Simulation summary

Nb4Mo8IrRh3 [Cm] was studied in HSE06, where its theoretical band gap equals 0.00 eV.

Within HSEsol, the (11-20) surface of Cd4HgSe5 [R3m] (4.3 Å film) is found to have a theoretical band gap of 2.49 eV.

Within vdW-DF-C09, a (001) film of RhPtPd4 (about 13 Å thick (on the ordered crystal's own axes), with Ag for the outermost Pd) is found to have a theoretical band gap of 0.00 eV.

The (110) facet of tetragonal Sc$_5$Al$_3$ [P4/mmm] (4.4 Å thick film) was studied in LDA, where its theoretical band gap equals 0.00 eV.